{"formula": "AgCuHgI4", "sg": "P222", "case": "+2% biaxial strain in the (001) plane, other dimensions held", "xc": "DFT-PBE", "mean nearest-neighbour distance [Å]": 2.721, "min. Ag–1NN distance [Å]": 2.880, "distance from silver to the furthest atom in its first coordination sphere [Å]": 2.880}
{"formula": "CdMnPI", "sg": "Cm", "case": "+2% biaxial strain in the (001) plane, other dimensions held", "xc": "DFT-PBEsol", "mean nearest-neighbour distance [Å]": 2.501, "min. P–1NN distance [Å]": 2.345, "distance from phosphorus to the furthest atom in its first coordination sphere [Å]": 2.571}
{"formula": "cubic aluminum arsenide", "case": "-3% (001) biaxial strain, out-of-plane dimension fixed", "xc": "DFT (r2SCAN)", "mean nearest-neighbour distance [Å]": 2.409, "min. Al–1NN distance [Å]": 2.409, "distance from aluminum to the furthest atom in its first coordination sphere [Å]": 2.409}
{"formula": "ordered BaZr0.5Ti0.5O3", "sg": "Fm-3m, #225", "case": "uniaxial ε_[111] = -1.5%, ε⊥ = 0", "xc": "DFT (r2SCAN)", "mean nearest-neighbour distance [Å]": 2.168, "min. Zr–1NN distance [Å]": 2.098, "distance from zirconium to the furthest atom in its first coordination sphere [Å]": 2.098}
{"formula": "Na2MnSnTe4", "sg": "Cm", "case": "+1.8% shear strain between [010] and [100]", "xc": "DFT-PBE", "mean nearest-neighbour distance [Å]": 2.940, "min. Te–1NN distance [Å]": 2.791, "distance from tellurium to the furthest atom in its first coordination sphere [Å]": 3.434}
{"formula": "PdPt2Fe6Mn", "sg": "P4mm, #99", "case": "uniaxial ε_[001] = +1%, ε⊥ = 0", "xc": "DFT-PBEsol", "mean nearest-neighbour distance [Å]": 2.533, "min. Mn–1NN distance [Å]": 2.401, "distance from manganese to the furthest atom in its first coordination sphere [Å]": 2.403}
{"formula": "VZr2Se6", "case": "ultrathin sheet", "xc": "DFT-PBE", "mean nearest-neighbour distance [Å]": 2.611, "z_max − z_min of the atomic positions [Å]": 3.264, "a-axis lattice constant [Å]": 3.668, "lattice constant b [Å]": 18.99, "average distance from the Zr site to its 6 nearest neighbors [Å]": 2.685}
{"formula": "Ca4P2O", "sg": "I4/mmm, #139", "case": "[001], [110] shear strain component = +2.25%", "xc": "DFT-PBEsol", "mean nearest-neighbour distance [Å]": 2.507, "min. Ca–1NN distance [Å]": 2.229, "distance from calcium to the furthest atom in its first coordination sphere [Å]": 2.845}
{"formula": "CdPbF4", "sg": "P4/mmm, #123", "case": "uniaxial ε_[110] = +3%, ε⊥ = 0", "xc": "DFT-PBE", "mean nearest-neighbour distance [Å]": 2.470, "min. Cd–1NN distance [Å]": 2.450, "distance from cadmium to the furthest atom in its first coordination sphere [Å]": 2.450}
{"formula": "rock-salt AgCl", "sg": "Fm-3m", "case": "on the lattice of AgBr", "xc": "DFT-PBEsol", "mean nearest-neighbour distance [Å]": 2.834, "average distance from the Cl site to its 6 nearest neighbors [Å]": 2.834}
{"formula": "Ru2PbSrO6", "sg": "I-42m, #121", "case": "+2.4% (100) biaxial strain, out-of-plane dimension fixed", "xc": "DFT-PBE", "mean nearest-neighbour distance [Å]": 2.155, "min. Sr–1NN distance [Å]": 2.630, "distance from strontium to the furthest atom in its first coordination sphere [Å]": 2.852}
{"formula": "ordered Sb2SeS0.5Te1.5", "sg": "Cm, #8", "case": "+4.5% (010) biaxial strain, out-of-plane dimension fixed", "xc": "DFT-PBEsol", "mean nearest-neighbour distance [Å]": 2.733, "min. S–1NN distance [Å]": 2.566, "distance from sulfur to the furthest atom in its first coordination sphere [Å]": 2.566}